First-principles data

Q: What does r2SCAN+rVV10 give for GaScSb2 [No. 25]?
A: The volume is 26.9 Å³ per atom.

Q: What does r2SCAN meta-GGA give for Nb2LaO6 [No. 12]?
A: The volume is 14.2 Å³ per atom.

Q: What does r2SCAN+rVV10 give for PtO(SO4) [P21/c]?
A: The volume is 12.0 Å³ per atom.

Task: estimate the SCAN result for CaBaSi [No. 62].
Answer: volume 32.8 Å³ per atom

Task: estimate the r2SCAN+U result for CuGdO3 [No. 167].
Answer: volume 10.9 Å³ per atom

Q: What does r2SCAN meta-GGA give for Co3C2 [No. 164]?
A: The volume is 10.4 Å³ per atom.

Q: What does r2SCAN+D4 give for hexagonal Ge2Sb2Te5 [No. 164]?
A: The volume is 30.7 Å³ per atom.

Q: What does r2SCAN+U give for Cu4Y4O9 [No. 25]?
A: The volume is 14.6 Å³ per atom.

Q: What does optB86b-vdW give for BiCu [No. 51]?
A: The volume is 21.7 Å³ per atom.

Q: What does r2SCAN+U give for CrAu2PtO6 [No. 7]?
A: The volume is 12.3 Å³ per atom.

Task: estimate the r2SCAN+rVV10 result for CuMnVSe4 [Pm].
Answer: volume 20.1 Å³ per atom

Task: estimate the r2SCAN+U result for RuTiO3 [No. 161].
Answer: volume 10.3 Å³ per atom